Computed values

* CoRuGa2 [Fm-3m], (210) surface: DFT (r2SCAN) work function Φ 4.48 eV
* cubic Sr4Zn3Si3O13 [P-43n]: DFT (r2SCAN) formation enthalpy -2.75 eV/atom
* MnFeSi2 [P21]: DFT (r2SCAN) mean E_vac for a set of vacancies 1.13 eV
* monoclinic LiCa3YMg3SeS7 [Cm]: DFT (r2SCAN) calculated smallest direct gap 2.76 eV